Simulation summary

transition-state theory on optB88-vdW//r²SCAN+rVV10 gives the reaction O-H* + Mo(C6H6)2 → O-Mo(C6H6)(C6H6·H)* at a full inhibitor layer of (dimethylamino)trimethylsilane (bound by SiMe3(NMe2) + H* → SiC3H9* + C2H7N; 2.8 per nm²), less one molecule per cell, on amorphous SiO2 surface bearing 4.1 OH groups per nm² (1.45 nm² cell, gas at 10 Pa) (remark: not checked against measurements; a structure isn't fully relaxed; one patch of a glass that a learned potential made; the product can fall back, so it assumes a further step that takes 1 s; the slab has a lower form; with estimated vibrations) a log10 of the net rate per site in s⁻¹, ignoring competing reactions (150 °C) of -14.0, a log10 of the net rate per site in s⁻¹, ignoring competing reactions (250 °C) of -12.4 and a log10 of the net rate per site in s⁻¹, ignoring competing reactions (350 °C) of -12.6.